First-principles data

1. CuInSe2 (copper indium diselenide) (R3m), I substitutional on Se (I_Se) (next to 1 Cu and 3 In), 25% I-doped: DFT-PBE (remark: doubtful) density of electronic states g(E) within roughly 0.4 eV on either side of the Fermi level 0.428 states/eV per atom
2. Si4Ge3C (P-43m), neutral Si vacancy defect (Vac_Si), 32 atoms/cell: DFT (LDA) density of electronic states g(E) within roughly 0.4 eV on either side of the Fermi level 0.245 states/eV per atom
3. CoP3 (Im-3), Zn substituting for Co, 25% Zn: DFT-PBEsol (remark: doubtful) density of electronic states g(E) within roughly 0.4 eV on either side of the Fermi level 0.249 states/eV per atom
4. Ag5Pb2O6 (P-31m), neutral interstitial H (H_i), 26 atoms/cell: SCAN density of electronic states g(E) within roughly 0.4 eV on either side of the Fermi level 0.142 states/eV per atom